According to DFT-r2SCAN, YCdInS4 in Imma has an absolute value of eQV_zz/h at the indium nucleus of 27.9 MHz and an In NQR frequency ν_NQR (highest line) of 4.61 MHz.
At the r²SCAN+rVV10 level, TaSbF10 in No. 2 shows an absolute value of eQV_zz/h at the antimony nucleus of 139 MHz and a Sb NQR frequency ν_NQR (highest line) of 38.3 MHz.
According to DFT-r2SCAN, Ca2CuAu4Si3 in No. 115 has an absolute value of eQV_zz/h at the copper nucleus of 16.0 MHz and a Cu NQR frequency ν_NQR (highest line) of 7.99 MHz.
According to DFT-r2SCAN, HfCuAu2 in Pmmn has an absolute value of eQV_zz/h at the copper nucleus of 7.61 MHz and a Cu NQR frequency ν_NQR (highest line) of 4.24 MHz.
At the DFT-r2SCAN level, NiAu3Zn in No. 63 shows an absolute value of eQV_zz/h at the zinc nucleus of 0.544 MHz and a Zn NQR frequency ν_NQR (highest line) of 0.151 MHz.
At the DFT-r2SCAN level, La2NiPt3P4 in No. 115 shows an absolute value of eQV_zz/h at the nickel nucleus of 1.99 MHz and a Ni NQR frequency ν_NQR (highest line) of 0.997 MHz.
At the DFT-r2SCAN level, KBa2Ga2F11 in I4/mmm shows an absolute value of eQV_zz/h at the barium nucleus of 20.2 MHz, a Ba NQR frequency ν_NQR (highest line) of 10.1 MHz, a principal component of the electric field gradient at the gallium site of 2.40 ×10²¹ V/m², a η_Q(Ga) of 0.00, an absolute value of eQV_zz/h at the gallium nucleus of 9.92 MHz and a Ga NQR frequency ν_NQR (highest line) of 4.96 MHz.
At the r²SCAN+rVV10 level, NaZn2GaCl6 in C2/c shows an absolute value of eQV_zz/h at the zinc nucleus of 9.38 MHz, a Zn NQR frequency ν_NQR (highest line) of 2.51 MHz, a principal component of the electric field gradient at the gallium site of 1.18 ×10²¹ V/m², a η_Q(Ga) of 0.99, an absolute value of eQV_zz/h at the gallium nucleus of 4.86 MHz and a Ga NQR frequency ν_NQR (highest line) of 2.80 MHz.
According to DFT-r2SCAN, Li2In(HPO4)(PO4) in P21 has an absolute value of eQV_zz/h at the hydrogen nucleus of 0.119 MHz and a H NQR frequency ν_NQR (highest line) of 0.094 MHz.
According to DFT-r2SCAN, Hf4Co in I4/m has an absolute value of eQV_zz/h at the cobalt nucleus of 14.9 MHz and a Co NQR frequency ν_NQR (highest line) of 2.99 MHz.
At the r²SCAN+rVV10 level, Cs2RbSn2I7 in No. 139 shows an absolute value of eQV_zz/h at the rubidium nucleus of 1.55 MHz, a Rb NQR frequency ν_NQR (highest line) of 0.775 MHz, a principal component of the electric field gradient at the tin site of -0.68 ×10²¹ V/m² and a η_Q(Sn) of 0.00.
At the r²SCAN+rVV10 level, AlNSeBr3 in No. 14 shows an absolute value of eQV_zz/h at the nitrogen nucleus of 2.58 MHz, a N NQR frequency ν_NQR (highest line) of 2.09 MHz, a principal component of the electric field gradient at the selenium site of -43.5 ×10²¹ V/m² and a η_Q(Se) of 0.86.